First-principles data

Calculations on a GaN channel with an amorphous Dy2Si2O7 dielectric with dielectric-dependent PBE0 (remark: a learned potential made the glass; 4f levels left out) yield a computed band gap of the dielectric of 7.259 eV.

With dielectric-dependent PBE0, we obtain for a GaP channel with an amorphous Y0.6Lu0.4O1.5 dielectric (remark: a learned potential made the glass; this method failed its lab check) a computed band gap of the dielectric of 5.428 eV.

With dielectric-dependent PBE0, we obtain for a monolayer WS2 channel with an amorphous La0.7Zr0.3O1.65 dielectric (remark: a learned potential made the glass; this method failed its lab check) a computed band gap of the dielectric of 5.465 eV.

With dielectric-dependent PBE0, we obtain for amorphous Sr0.7Ga0.3O1.15 on Ge (remark: a learned potential made the glass; this method failed its lab check) a computed band gap of the dielectric of 4.996 eV.

With dielectric-dependent PBE0, we obtain for a GaN channel with an amorphous Nb0.8Sr0.2O1.6N0.4 dielectric (remark: a learned potential made the glass) a computed band gap of the dielectric of 4.072 eV.

Calculations on a Si channel with an amorphous Ti0.6Hf0.4O1.71N0.19 dielectric with dielectric-dependent PBE0 (remark: a learned potential made the glass; this method failed its lab check) yield a computed band gap of the dielectric of 4.286 eV.

With dielectric-dependent PBE0, we obtain for a 4H-SiC channel with an amorphous HfO1.71N0.19 dielectric (remark: a learned potential made the glass) a computed band gap of the dielectric of 5.296 eV.

Calculations on amorphous Y0.8Si0.2O1.6 on monolayer MoSe2 with dielectric-dependent PBE0 (remark: a learned potential made the glass; this method failed its lab check) yield a computed band gap of the dielectric of 6.271 eV.

With dielectric-dependent PBE0, we obtain for a monolayer WS2 channel with an amorphous Zn0.8Ta0.2O1.3 dielectric (remark: a learned potential made the glass; this method failed its lab check) a computed band gap of the dielectric of 4.266 eV.

Calculations on an InGaAs2 channel with an amorphous Nb0.7Zr0.3O2.35 dielectric with dielectric-dependent PBE0 (remark: a learned potential made the glass; this method failed its lab check) yield a computed band gap of the dielectric of 5.316 eV.

Calculations on a GaN channel with an amorphous Nb0.9Ta0.1O2.5 dielectric with dielectric-dependent PBE0 (remark: a learned potential made the glass) yield a computed band gap of the dielectric of 5.342 eV.

Calculations on amorphous Hf0.6Ge0.4O2 on 4H-SiC with dielectric-dependent PBE0 (remark: a learned potential made the glass) yield a computed band gap of the dielectric of 6.238 eV.